MACE-MPA-0 (machine-learned potential) gives TaSbO5 in Amm2 an energy relative to the ordered Pmma structure of 10.86 meV/atom.

MACE-MPA-0 (machine-learned potential) predicts that α-quartz SiO₂ in P3₁21 has a total-energy difference E − E_P6222 of -3.31 meV/atom.

rev-vdW-DF2 gives ordered MnSe₀.₅Te₀.₅ in P6̄m2 (-0.8% isotropic strain within the (0001) plane) (remark: doubtful) a near-Fermi-level density of states (DOS, window half-width ≈ 0.2 eV) of 0.136 states/eV per atom.

DFT (PBE) predicts that ordered HgS₀.₅Se₀.₅ in P4̄m2 (+1% isotropic strain within the (001) plane) has an E(ε) − E(0) of 0.616 meV/atom and a mean in-plane stress (negative in compression) of 0.352 GPa.

PBE+D3(BJ) gives NbSn₂S₃Se₃ in P3m1 (-4.5% isotropic strain within the (0001) plane) an out-of-plane strain ε_⊥ for the (0001) orientation of 3.116 %.

DFT (r2SCAN) predicts that Gd₂O₃ in P4̄m2 has a theoretical band gap E_g of 1.6 eV. When Gd2O3 (bixbyite, Ia-3) is measured, the band gap is 5.3 eV.

MACE-MPA-0 (machine-learned potential) predicts that YAuSb2 in P4/nmm has a formation energy from the elements of -0.6 eV/atom.

DFT (PBE) gives a sheet of Mg₂Cd₂I₅Cl₃ (strained +4% along both in-plane axes) an EA of 4.0 eV.

DFT (PBEsol) predicts that Ge₆SSe₂Te₃ in C2/m (remark: doubtful: the gap is so narrow that the bands may be inverted) has a reciprocal of the direction-averaged inverse hole effective mass of 0.041 m_e.

CHGNet 0.3.0 (machine-learned potential) predicts that Ti₃CN₂ in P3̄m1 (+0.5% isotropic strain within the (0001) plane) has a mean atomic volume of 10 A^3/atom.

PET-OMat-S (machine-learned potential) gives Cr₂AlNbS₆ in R3 a Voigt–Reuss–Hill shear modulus of 47.59 GPa, an E_VRH of 117.3 GPa, an elastic stiffness constant C11 of 144.5 GPa, an elastic stiffness constant C12 of 43.42 GPa, an elastic stiffness constant C13 of 45.54 GPa and an elastic stiffness constant C33 of 105.8 GPa.

rSCAN gives MoTi₂VO₈ in Cmm2 a near-Fermi-level density of states (DOS, window half-width ≈ 0.4 eV) of 0.267 states/eV per atom, a spin polarization P close to the Fermi level of 95.30 % and a largest local spin magnetic moment μ_spin of 1.507 Bohr magnetons.